When Cs2LiYF6 (Fm-3m, cubic) is calculated with r²SCAN (remark: without LO-TO splitting), the maximum zone-center phonon frequency (no LO-TO splitting) is 447 1/cm.